{"formula": "methylated amorphous SiO2 with 2.8 × 10¹⁴ Si-CH3/cm² and 1.4 × 10¹⁴ OH/cm² (SiOCH model)", "case": "reaction O-H* + HfCl4 → O-HfCl3* + HCl at a full inhibitor layer of acetic acid (bound by AcOH + OH* → C2H3O2* + H2O; 0.7 per nm²), 1.45 nm² surface unit cell, gas-phase pressure of 10 Pa", "xc": "transition-state theory on optB88-vdW//r2SCAN+rVV10", "remark": "not checked against measurements; one patch of a glass that a learned potential made; the slab may have a lower form; with estimated vibrations", "Arrhenius activation energy of the reaction from the adsorbed state at 250 °C [eV]": 1.20, "log10(k/s⁻¹) from the adsorbed state at 250 °C": 1.6, "common logarithm of the rate coefficient for the reverse process (per second) at 250 °C": 9.6, "Arrhenius-form activation energy for release of the gaseous product from the surface at 250 °C [eV]": 0.20, "log10 k in s⁻¹ for the product desorption step at 250 °C": 12.1, "log10 of the reactive sticking coefficient at 250 °C": -5.0}
{"formula": "amorphous Si3N4 with 4.3 NH2 and 4.3 NH per nm²", "case": "reaction N-H* + HfCl4 → N-HfCl3* + HCl at a full inhibitor layer of pivalic acid (bound by tBuCOOH + NH2* → C5H9O2* + NH3; 3.4 per nm²), less one molecule per cell,, 1.16 nm² cell, gas at 10 Pa", "xc": "transition-state theory on rev-vdW-DF2//r2SCAN+rVV10", "remark": "not checked against measurements; from a constrained structure, not a true saddle; its edge-sharing tetrahedra may be unusually reactive; one patch of a glass that a learned potential made; the slab has a lower form; the true top may be higher; with estimated vibrations", "Arrhenius activation energy of the reaction from the adsorbed state at 250 °C [eV]": 1.79, "log10(k/s⁻¹) from the adsorbed state at 250 °C": -4.1, "log10 of the reactive sticking coefficient at 250 °C": -12.9}
{"formula": "amorphous HfO2 with 6.7×10¹⁴ OH/cm²", "case": "reaction O-H* + HfCp(NMe2)3 → O-Hf(C5H5)(NMe2)2* + HNMe2 (HfCp(NMe2)3 = (cyclopentadienyl)tris(dimethylamido)hafnium) at a full inhibitor layer of (dimethylamino)trimethylsilane (bound by SiMe3(NMe2) + H* → SiC3H9* + C2H7N; 2.5 per nm²), less one molecule per cell,, 1.19 nm² surface unit cell, gas-phase pressure of 10 Pa", "xc": "transition-state theory on rev-vdW-DF2//r2SCAN+rVV10", "remark": "not checked against measurements; one patch of a glass that a learned potential made; with estimated vibrations", "Arrhenius activation energy of the reaction from the adsorbed state at 250 °C [eV]": 0.64, "log10(k/s⁻¹) from the adsorbed state at 250 °C": 4.1, "log10 of the reactive sticking coefficient at 250 °C": -10.8}
{"formula": "pristine Ru(0001)", "case": "reaction SiH3(NiPr2) → SiH2(NiPr2)* + H* (SiH3(NiPr2) = (diisopropylamino)silane) at a full inhibitor layer of butanethiol (bound by BuSH → C4H9S* + ½ H2; 5.7 per nm²), less one molecule per cell,, 1.57 nm² surface unit cell, gas-phase pressure of 10 Pa", "xc": "transition-state theory on optB88-vdW//r2SCAN+rVV10", "remark": "not checked against measurements; from a constrained structure, not a true saddle; the top may be a constrained point on the way into the layer; with estimated vibrations", "Arrhenius activation energy of the reaction from the adsorbed state at 250 °C [eV]": 0.88, "log10(k/s⁻¹) from the adsorbed state at 250 °C": 3.5, "log10 of the reactive sticking coefficient at 250 °C": -7.9}
{"formula": "amorphous Al2O3 with 7.2×10¹⁴ OH/cm²", "case": "reaction O-H* + MoO2Cl2 → O-MoO2Cl* + HCl at a full inhibitor layer of benzotriazole (bound by benzotriazole + OH* → C6H4N3* + H2O; 3.6 per nm²), 1.11 nm² surface unit cell, gas-phase pressure of 10 Pa", "xc": "transition-state theory on HSE06-D3(BJ)//r2SCAN+rVV10", "remark": "not checked against measurements; one patch of a glass that a learned potential made; the slab has a lower form; with estimated vibrations", "Arrhenius activation energy of the reaction from the adsorbed state at 400 °C [eV]": 1.50, "log10(k/s⁻¹) from the adsorbed state at 400 °C": 0.1, "common logarithm of the rate coefficient for the reverse process (per second) at 400 °C": 8.8, "Arrhenius-form activation energy for release of the gaseous product from the surface at 400 °C [eV]": 0.45, "log10 k in s⁻¹ for the product desorption step at 400 °C": 12.7, "log10 of the reactive sticking coefficient at 400 °C": -12.9}